First-principles data

r2SCAN+D3(BJ)-ATM predicts that K4AuHCl2 (P2/m) (remark: doubtful) has a hole effective mass (harmonic mean over directions) of 3.111 m_e. PBEsol+DMFT predicts that Co4Cu5 intermetallic (I4/mmm) has a calculated band-gap energy of 0.00 eV. PBEsol predicts that 1T-cobalt ditelluride has a DOS within ~0.2 eV of EF of 0.504 states/eV per atom, a polarization-averaged intraband plasma energy of 4.800 eV, a Drude ħω_p (ab-plane component) of 5.306 eV, a Drude plasma energy ħω_p along the c axis of 3.582 eV, an orientationally averaged ρλ figure of merit of 13.73 10⁻¹⁶ Ω m² and a ρ0λ within the basal plane of 11.19 10⁻¹⁶ Ω m². HSE06 gives Li4OBr2 (I4/mmm) a calculated band-gap energy of 6.05 eV. r2SCAN predicts that TiW3CN3 (P-6m2) has a ρ(300 K) of 17.6 μΩ cm. TM gives calcium platinum phosphide (CaPtP) (I4_1md) a calculated band-gap energy of 0.00 eV. r2SCAN-L predicts that TaSi5C4Ge2 (P3m1) has a DOS within ~0.4 eV of EF of 0.275 states/eV per atom. r2SCAN predicts that potassium silver zirconium fluoride (KAgZrF6) (P312) has an a-axis length of 6.059 Å, a mass per unit volume of 3.529 g/cm^3 and a mean nearest-neighbor separation of 2.143 Å.